DFT results

polar orthorhombic (Pca21) ZrO2 with Mg on 3.12% of the cation sites and Nb on 6.25% of the cation sites, stress-free, one quasi-random Zr29Nb2MgO64 cell, uniform polarization reversal with oxygen crossing the cation planes, through Pbcm / PBEsol (remark: the same calculation in r2SCAN+rVV10 missed its lab check; real films switch at far lower fields) / forward-switching intrinsic E_c, from the steepest gradient of the energy–polarization path 13.9 MV/cm / intrinsic coercive field from the maximum slope of the switching path, backward 14.0 MV/cm
ruthenium dioxide (RuO₂) (#136), argon interstitial migration, at the highest saddle for diffusion along [001], Ar next to 6 O and 6 Ru / r2SCAN (remark: run without spin, though r2SCAN would give the crystal moments; rough, from a coarse k-mesh) / Ω_rel 10.8 Å^3